| crystal | case | theory | minimum Sc-Al distance [angstrom] | shortest Sc–Sc interatomic distance [angstrom] | Bader charge on the scandium solute [e] | segregation-induced normal expansion of the grain boundary, relative to the undecorated boundary [angstrom] |
|---|---|---|---|---|---|---|
| Sc substituting for Al at the Σ3 (112)[1-10] symmetric tilt grain boundary in L12 Al3Sc | 0.61 solutes per nm² of boundary | r²SCAN | 2.88 | 2.99 | 1.22 | 0.01 |